DFT results

- C₈H₆N₂O₂Se₄ (P1̄), P = 1.5 GPa: HISS (remark: doubtful) mean electron mass 0.62 electron masses
- calcium pyroniobate (C2/m), +1% biaxial strain parallel to (001): DFT (PBEsol) (remark: doubtful) mean electron mass 2.20 electron masses
- Ga₂AgPSe₂ (I4̄m2): vdW-DF-cx (remark: doubtful: the gap is so narrow that the bands may be inverted) mean electron mass 0.05 electron masses
- CdAg₂SiSTe₃ (P1), P1 atomic arrangement with 50% mixed pairs: DFT (PBEsol) (remark: doubtful: the gap is so narrow that the bands may be inverted) mean electron mass 0.10 electron masses
- ordered GaTe₀.₂₅Se₀.₇₅ (Cm), uniaxial [010] strain of +1.6%: vdW-DF-C09 (remark: doubtful: the differences between the cells may be largely numerical noise or rounding) mean electron mass 0.12 electron masses
- Na2H4InO4Br (P4/nmm): r2SCAN meta-GGA mean electron mass 0.43 electron masses
- LiSbO₂ (P4/nmm): rev-vdW-DF2 mean electron mass 0.24 electron masses
- V₂MnBaK₂O₈ (P3̄m1), -1% biaxial strain parallel to (112̄0): r2SCAN meta-GGA mean electron mass 1.89 electron masses